Simulation summary

Formula; Case; Theory; Remark; Initial-state O 1s binding-energy shift (relative to its element's mean in the defect-free film) [eV]; Initial-state O 1s binding-energy shift (relative to the same atom without the defect) [eV]
amorphous InGaZnO₄ cooled from the melt at 270 K/ps; "O atom (neighbours Zn at 1.92 Å (which has 4 O), Zn at 2.08 Å (4 O), In at 2.16 Å (5 O), In at 2.28 Å (5 O); 3.24 Å from the defect) at an O vacancy (charge +2; the missing O was bonded to 1 In, 1 Ga and 1 Zn; nearest metals In at 2.6 Å, Zn at 2.7 Å, Zn at 2.8 Å, Ga at 2.9 Å and In at 3.1 Å)"; r²SCAN; "not checked against measurements; a learned potential made the glass; includes a lasting rearrangement of the glass; without the cell's charged background, about 0.2 eV higher per unit of positive charge; with the core hole its sign may differ"; 0.33; 0.52